Compound & Symmetry & Functional & Result \\
\hline
Li1 Na3 Te6 U2 & No. 12 & r²SCAN+rVV10 & E(VB) − E(VB−1) in the spin channel of the valence-band maximum 0.00 eV \\
AuAsS & Pca21 & r²SCAN+rVV10 & effective mass of holes in the a direction 0.34 m_e; c-axis hole effective mass 0.53 m_e; hole mass along the b-axis 1.6 m_e \\
Al5 Cs3 Ga4 & No. 119 & DFT-r2SCAN & mean atoms-in-molecules (AIM) basin volume for Cs 33.9 Å³; mean atoms-in-molecules (AIM) basin volume for Ga 29.5 Å³; mean atoms-in-molecules (AIM) basin volume for Al 20.5 Å³ \\
BiPaCl2F6 & Pmmn & r²SCAN+rVV10 & 5f orbital population per Pa atom (occupied states) 1.3; occupied Pa 5f band centre relative to the VBM -3.74 eV; 3p orbital population per Cl atom (occupied states) 5.4; occupied Cl 3p band centre relative to the VBM -0.69 eV; 2p orbital population per F atom (occupied states) 5.4; occupied F 2p band centre relative to the VBM -3.76 eV \\
Sm2Pt6P3 & I41/amd & DFT-r2SCAN & mean imaginary part of the interband dielectric function from 800 to 2500 nm 27 \\
Ba2 O6 Pa1 Zr1 & No. 123 & DFT-r2SCAN & D(E_F) 0.43 per eV per atom \\
S4 Se2 Ta2 Ti1 & No. 156 & r²SCAN+rVV10 & ω_p 1.65 eV; Fermi velocity v_F (rms) 2.51 ×10⁵ m/s; ρ_0 × λ 53.6 ×10⁻¹⁶ Ω m²; minimum unscreened plasma frequency 0.30 eV; maximum Drude plasma frequency 2.00 eV; ρ_0λ along the best axis 36.6 ×10⁻¹⁶ Ω m² \\
Sc2Mg3Al3 & P-6m2 & DFT-r2SCAN & magnitude of the Al quadrupole coupling constant 6.97 MHz; highest zero-field quadrupole resonance frequency of the Al nuclei 1.98 MHz \\